At the r2SCAN meta-GGA level, TlBiGe2Se6 (space group P1) shows an electronic part of the relative permittivity (ε_el) of 8.56.
At the isotropic Eliashberg theory in PBEsol level, 1T-titanium ditelluride shows a superconducting transition temperature from isotropic Eliashberg theory of 0.1 K.